{"formula": "Hf2TiNbN4", "sg": "#119", "case": "(100) face, 8.8 Å slab", "xc": "r2SCAN", "mean nearest-neighbour distance [angstrom]": 2.162, "extent of the slab's atomic coordinates along the surface normal [angstrom]": 7.070, "shortest nearest-neighbor distance [angstrom]": 2.106}
{"formula": "TlCu3S2", "sg": "#12", "case": "(110) face, 10.9 Å slab", "xc": "r2SCAN", "mean nearest-neighbour distance [angstrom]": 2.355, "extent of the slab's atomic coordinates along the surface normal [angstrom]": 10.39, "shortest nearest-neighbor distance [angstrom]": 2.141}
{"formula": "thallium(I) hexafluoroarsenate (TlAsF6)", "sg": "#148", "case": "(11-20) face, 7.6 Å slab", "xc": "HSE06", "mean nearest-neighbour distance [angstrom]": 1.894, "extent of the slab's atomic coordinates along the surface normal [angstrom]": 6.435, "shortest nearest-neighbor distance [angstrom]": 1.726}
{"formula": "lithium indium disulfide (LiInS2)", "sg": "#33", "case": "(100) face, 3.4 Å slab", "xc": "HSE06", "mean nearest-neighbour distance [angstrom]": 2.338, "extent of the slab's atomic coordinates along the surface normal [angstrom]": 1.857, "shortest nearest-neighbor distance [angstrom]": 2.314}
{"formula": "dithallium triselenide (Tl2Se3)", "sg": "#15", "case": "(010) face, 12.6 Å slab", "xc": "r2SCAN", "mean nearest-neighbour distance [angstrom]": 2.717, "extent of the slab's atomic coordinates along the surface normal [angstrom]": 10.49, "shortest nearest-neighbor distance [angstrom]": 2.375}
{"formula": "TaRu6Ga5", "sg": "#65", "case": "(010) face, 12.8 Å slab", "xc": "r2SCAN", "mean nearest-neighbour distance [angstrom]": 2.586, "extent of the slab's atomic coordinates along the surface normal [angstrom]": 10.76, "shortest nearest-neighbor distance [angstrom]": 2.560}
{"formula": "V2WSi2", "sg": "#127", "case": "(100) face, 19.3 Å slab", "xc": "r2SCAN", "mean nearest-neighbour distance [angstrom]": 2.429, "extent of the slab's atomic coordinates along the surface normal [angstrom]": 18.03, "shortest nearest-neighbor distance [angstrom]": 2.363}
{"formula": "Hf2Co2Zn", "case": "(010)-oriented film, around 10 Å in thickness, indices relative to the ordered structure's axes, outermost Co exchanged for Fe", "xc": "PBEsol", "mean nearest-neighbour distance [angstrom]": 2.397, "thickness between the outermost atoms [angstrom]": 9.691, "distance from a substituted site to the nearest host atom in the film [angstrom]": 2.147}
{"formula": "ordered Hf1.5Ti0.5BiP", "sg": "#156", "case": "(11-20) face, 5.6 Å slab", "xc": "r2SCAN", "mean nearest-neighbour distance [angstrom]": 2.538, "extent of the slab's atomic coordinates along the surface normal [angstrom]": 4.779, "shortest nearest-neighbor distance [angstrom]": 2.327}
{"formula": "MgTi2Nb", "sg": "P4/mmm", "case": "(110) surface, 11.7 Å film", "xc": "r2SCAN", "mean nearest-neighbour distance [angstrom]": 2.768, "extent of the slab's atomic coordinates along the surface normal [angstrom]": 9.387, "shortest nearest-neighbor distance [angstrom]": 2.651}
{"formula": "SrInP", "case": "(100) film, about 7 Å thick (on the ordered crystal's own axes), with Ba for the outermost Sr", "xc": "PBEsol", "mean nearest-neighbour distance [angstrom]": 2.641, "thickness between the outermost atoms [angstrom]": 5.848, "distance from a substituted site to the nearest host atom in the film [angstrom]": 2.883}
{"formula": "VMoFe2", "sg": "#123", "case": "(110) face, 5.8 Å slab", "xc": "PBEsol", "remark": "doubtful", "mean nearest-neighbour distance [angstrom]": 2.408, "extent of the slab's atomic coordinates along the surface normal [angstrom]": 4.178, "shortest nearest-neighbor distance [angstrom]": 2.324}
{"formula": "ScZrBi", "sg": "#129", "case": "(100) face, 10.6 Å slab", "xc": "r2SCAN", "mean nearest-neighbour distance [angstrom]": 3.029, "extent of the slab's atomic coordinates along the surface normal [angstrom]": 8.917, "shortest nearest-neighbor distance [angstrom]": 3.013}
{"formula": "TlGeI3", "sg": "#62", "case": "(010) face, 4.3 Å slab", "xc": "HSE06", "mean nearest-neighbour distance [angstrom]": 2.859, "extent of the slab's atomic coordinates along the surface normal [angstrom]": 4.576, "shortest nearest-neighbor distance [angstrom]": 2.708}
{"formula": "LaAu2ZnAl", "case": "(100)-oriented film, t ≈ 8 Å, outermost Al atoms replaced with Ge", "xc": "PBEsol", "mean nearest-neighbour distance [angstrom]": 2.636, "thickness between the outermost atoms [angstrom]": 6.509, "distance from a substituted site to the nearest host atom in the film [angstrom]": 2.476}
{"formula": "Zn2Ge3O8", "case": "(100) film, about 10 Å thick (on the ordered crystal's own axes), with Mg for the outermost Zn", "xc": "PBEsol", "mean nearest-neighbour distance [angstrom]": 1.887, "thickness between the outermost atoms [angstrom]": 7.748, "distance from a substituted site to the nearest host atom in the film [angstrom]": 1.863}
{"formula": "VWAl", "sg": "P3m1", "case": "(11-20) surface, 4.3 Å film", "xc": "r2SCAN", "mean nearest-neighbour distance [angstrom]": 2.471, "extent of the slab's atomic coordinates along the surface normal [angstrom]": 2.097, "shortest nearest-neighbor distance [angstrom]": 2.366}
{"formula": "Sr2In2O5", "sg": "#12", "case": "(100) face, 14.4 Å slab", "xc": "HSE06", "mean nearest-neighbour distance [angstrom]": 2.220, "extent of the slab's atomic coordinates along the surface normal [angstrom]": 12.40, "shortest nearest-neighbor distance [angstrom]": 2.087}
{"formula": "Ag3Te", "sg": "#139", "case": "(100) face, 6.4 Å slab", "xc": "r2SCAN", "mean nearest-neighbour distance [angstrom]": 2.771, "extent of the slab's atomic coordinates along the surface normal [angstrom]": 5.193, "shortest nearest-neighbor distance [angstrom]": 2.668}
{"formula": "Ga2Al2NP3", "sg": "#156", "case": "(11-20) face, 7.3 Å slab", "xc": "PBEsol", "mean nearest-neighbour distance [angstrom]": 2.147, "extent of the slab's atomic coordinates along the surface normal [angstrom]": 6.330, "shortest nearest-neighbor distance [angstrom]": 1.831}
{"formula": "Ti4GeSi", "sg": "P4/mcc", "case": "(101) surface, 3.9 Å film", "xc": "r2SCAN", "mean nearest-neighbour distance [angstrom]": 2.595, "extent of the slab's atomic coordinates along the surface normal [angstrom]": 2.532, "shortest nearest-neighbor distance [angstrom]": 2.545}
{"formula": "HfZr3NbN5", "sg": "#107", "case": "(110) face, 4.5 Å slab", "xc": "r2SCAN", "mean nearest-neighbour distance [angstrom]": 2.202, "extent of the slab's atomic coordinates along the surface normal [angstrom]": 2.497, "shortest nearest-neighbor distance [angstrom]": 2.102}
{"formula": "alpha-yttrium sulfofluoride", "sg": "#129", "case": "(100) face, 9.3 Å slab", "xc": "HSE06", "mean nearest-neighbour distance [angstrom]": 2.466, "extent of the slab's atomic coordinates along the surface normal [angstrom]": 9.393, "shortest nearest-neighbor distance [angstrom]": 2.200}
{"formula": "CoPtNi2Al2", "sg": "#99", "case": "(110) face, 8.0 Å slab", "xc": "PBEsol", "mean nearest-neighbour distance [angstrom]": 2.406, "extent of the slab's atomic coordinates along the surface normal [angstrom]": 6.344, "shortest nearest-neighbor distance [angstrom]": 2.321}